DFT results

Calculations on Pd₅ZnSe in #123 with r2SCAN yield a rms displacement along one axis at 298 K (Pd) of 0.087 Å, a rms displacement along one axis at 298 K (Zn) of 0.096 Å and a rms displacement along one axis at 298 K (Se) of 0.080 Å.
Calculations on YSc(BO₃)₂ in #148 (at a temperature of 300 K) with r2SCAN yield a frequency below which heat is carried in 100 nm grains (50%) of 107 cm-1 and a frequency below which heat is carried in 100 nm grains (90%) of 250 cm-1.